DFT results

When the neutral As(P) defect (site 1 of 6) in In7P6As (space group P1) (28-atom cell) is calculated with PBEsol, the mean outward displacement of first-shell atoms from the defect site is 0.061 Å and the largest atomic shift in the host crystal is 0.067 Å. When hexagonal BaBr2 (space group P-62m) is calculated with GW (G0W0 from r2SCAN), the theoretical smallest valence-to-conduction band gap at the same k-point is 5.820 eV. We ran HSE06 on Ti2Ir2SiGe (space group P-6m2) and found that its D(E) averaged from about 0.4 eV below to about 0.4 eV above EF is 0.509 states/eV per atom, its shear modulus (VRH average) is 92.86 GPa, its isotropic Young's modulus in the Voigt–Reuss–Hill (VRH) scheme is 245.2 GPa, its elastic stiffness coefficient c11 is 422.7 GPa, its elastic stiffness coefficient c12 is 248.2 GPa and its elastic stiffness coefficient c13 is 92.18 GPa. When the neutral v(Cu) defect (site 2 of 2) in SrNiCu2 (space group R3m) (32-atom cell) is calculated with HSE06, the D(E) averaged from about 0.4 eV below to about 0.4 eV above EF is 0.350 states/eV per atom. We ran rVV10 on a sheet of ScHfTe4 (space group P2/m) (1 layer) and found that its cleaving energy is 0.5 J/m2. When the (100) surface of PdPtGe (space group I-4m2) (6.0 Å film) is calculated with r2SCAN+SOC, the D(E) averaged from about 0.2 eV below to about 0.2 eV above EF is 0.290 states/eV per atom. We ran PBEsol on Ru5Ni3Ir3Co (space group Imm2) and found that its formation energy per atom is 0.1 eV atom⁻¹. When the Mo(Cu) defect in 3R delafossite YCuO2 (1 in 13) is calculated with HSE06, the theoretical largest energy gap near the Fermi level is 1.937 eV, the theoretical energy of the lowest unoccupied state relative to the highest occupied state is 1.937 eV and the net spin magnetic moment per cell is 5 μB. Experimentally, undoped YCuO2 (phase not stated) has an optical gap of 3.5 eV.